Calculated properties

We ran PET-OMat-S (machine-learned potential) on Na2PbI4 (space group P2/m) and found that its energy relative to the ordered Cmmm structure is 39.20 meV per atom.
We ran AM05 on MnSn2TaO8 (space group No. 44) (remark: doubtful: it includes the strain energy of another functional's geometry) and found that its energy relative to the ordered Cmmm structure is -10.68 meV per atom.
We ran HSE on Ca2SiTe4 (space group P2/m) (remark: doubtful: it includes the strain energy of another functional's geometry) and found that its energy relative to the ordered Cmmm structure is 198.2 meV per atom.
We ran LAK on Sr2Ni4Mg3Zn3 (space group P2/m) (remark: doubtful: it includes the strain energy of another functional's geometry) and found that its energy relative to the ordered Cmmm structure is -13.79 meV per atom.
We ran DFT-LDA on Mn2IrO4 (space group P2/m) (remark: doubtful: it includes the strain energy of another functional's geometry) and found that its energy relative to the ordered Cmmm structure is 101.2 meV per atom.
When WAlO4 (space group No. 44) is calculated with r²SCAN (remark: doubtful), the energy relative to the ordered Cmmm structure is 62.19 meV per atom.
We ran MACE-MPA-0 (machine-learned potential) on Ag2AuCu5 (space group No. 38) and found that its energy relative to the ordered Cmmm structure is -7.609 meV per atom.
When TaMo6Cr (space group C2/m) (C2/m order) is calculated with r2SCAN+rVV10 (remark: doubtful: it includes the strain energy of another functional's geometry), the energy relative to the ordered Cmmm structure is -10.70 meV per atom.
We ran HSE on Y4BSeS2 (space group No. 74) (Imma atomic arrangement with 62% mixed pairs) (remark: doubtful: it includes the strain energy of another functional's geometry) and found that its energy relative to the ordered Cmmm structure is 106.3 meV per atom.
When WTeO6 (space group P6/mmm) is calculated with WC (remark: doubtful: it includes the strain energy of another functional's geometry), the energy relative to the ordered Cmmm structure is 13.92 meV per atom.
When NiNb2O6 (space group P-421m) is calculated with MACE-MPA-0 (machine-learned potential), the energy relative to the ordered Cmmm structure is -10.14 meV per atom.
When Li2MgI4 (space group No. 10) is calculated with GGA-PBEsol, the energy relative to the ordered Cmmm structure is 53.72 meV per atom.
When CsRbF4 (space group No. 141) is calculated with DFT-LDA (remark: doubtful: it includes the strain energy of another functional's geometry), the energy relative to the ordered Cmmm structure is -51.38 meV per atom.
We ran SOGGA on FeCo2Pt5 (space group No. 74) (remark: doubtful: it includes the strain energy of another functional's geometry) and found that its energy relative to the ordered Cmmm structure is -16.46 meV per atom.